First-principles data

We ran transition-state theory on HSE06-D3(BJ)//r2SCAN+rVV10 with a ωB97M-V cluster correction on the reaction In-O-H* + SiCl4 → In-O-SiCl3* + HCl (next cycle's ligand exchange; following O-H* + InMe3 → O-InMe2* + CH4 and then O-InMe2* + H2O → O-InMe(OH)* + CH4 and then O-InMe(OH)* + H2O → O-In(OH)2* + CH4; the grafted In is bonded to one O and one OH of the surface) on α-cristobalite SiO2(101) slab with 4.9 single Si–OH groups per square nanometer of surface (1.63 nm² cell) (remark: r2SCAN+rVV10 missed its lab check on barriers; a lower path may exist; other bonds change too; the starting surface has a lower form) and found that its log10 of the rate constant of crossing the barrier in s⁻¹ (from an intermediate, 100 °C) is -4.9, its log10 of the rate constant of crossing the barrier in s⁻¹ (from an intermediate, 200 °C) is -1.3, its log10 of the rate constant of crossing the barrier in s⁻¹ (from an intermediate, 300 °C) is 1.1 and its log10 of the rate constant of crossing the barrier in s⁻¹ (from an intermediate, 400 °C) is 2.8.